Simulation summary

compound & space group & theory & result \\
\hline
monoclinic GeV₂S₄ & C2/m & DFT-r2SCAN & occupied S 3p band centre relative to EF -3.70 eV \\
hexagonal Hf₄TlInC₂ & P6̄m2 & DFT-r2SCAN & occupied In 5s band centre relative to EF -5.42 eV; In 5p PDOS per atom integrated over occupied states 2.2; occupied In 5p band centre relative to EF -2.54 eV; C 2p PDOS per atom integrated over occupied states 3.3; occupied C 2p band centre relative to EF -3.68 eV \\
tetragonal LaMnCoC₂ & I4̄m2 & DFT-r2SCAN & occupied Co 3d band centre relative to EF -2.51 eV; C 2p PDOS per atom integrated over occupied states 3.3; occupied C 2p band centre relative to EF -4.20 eV \\
CsEuAg2Te4 & P4mm & r²SCAN+rVV10 & occupied Eu 4f band centre relative to EF -0.23 eV; Te 5s PDOS per atom integrated over occupied states 1.8; occupied Te 5s band centre relative to EF -11.26 eV; Te 5p PDOS per atom integrated over occupied states 4.5; occupied Te 5p band centre relative to EF -2.75 eV \\
rhombohedral CdSnSbAs & R3m & r²SCAN+rVV10 & occupied Sb 5s band centre relative to EF -9.60 eV; Sb 5p PDOS per atom integrated over occupied states 3.5; occupied Sb 5p band centre relative to EF -2.97 eV; As 4s PDOS per atom integrated over occupied states 1.8; occupied As 4s band centre relative to EF -10.79 eV; As 4p PDOS per atom integrated over occupied states 4.2 \\
monoclinic PdSn₄Se₃ & Pm & r²SCAN+rVV10 & occupied Se 4p band centre relative to EF -3.35 eV \\
rhombohedral MnIn₄SnSe₈ & R3m & r²SCAN+rVV10 & occupied Sn 5s band centre relative to EF -6.25 eV; Sn 5p PDOS per atom integrated over occupied states 1.8; Se 4p PDOS per atom integrated over occupied states 4.6; occupied Se 4p band centre relative to EF -3.39 eV \\
monoclinic Bi₅Se₅S₂ & C2/m & r²SCAN+rVV10 & occupied S 3p band centre relative to EF -3.99 eV \\
Y6SnTe2Se3 & C2/m & r²SCAN+rVV10 & occupied Te 5s band centre relative to EF -12.68 eV; Te 5p PDOS per atom integrated over occupied states 4.5; occupied Te 5p band centre relative to EF -4.27 eV; Se 4p PDOS per atom integrated over occupied states 4.6; occupied Se 4p band centre relative to EF -5.19 eV \\
tetragonal In₅Bi₃ & I4/mcm & r²SCAN+rVV10 & occupied Bi 6p band centre relative to EF -2.59 eV \\
monoclinic La₆TeSe₃S₂ & C2/m & r²SCAN+rVV10 & occupied Te 5p band centre relative to EF -4.00 eV; Se 4p PDOS per atom integrated over occupied states 4.5; occupied Se 4p band centre relative to EF -4.36 eV; S 3p PDOS per atom integrated over occupied states 4.5; occupied S 3p band centre relative to EF -4.71 eV \\
Ba2GaTeSe5 & Cmc21 & r²SCAN+rVV10 & occupied Te 5s band centre relative to EF -11.99 eV; Te 5p PDOS per atom integrated over occupied states 3.4; Se 4p PDOS per atom integrated over occupied states 4.8; occupied Se 4p band centre relative to EF -2.87 eV \\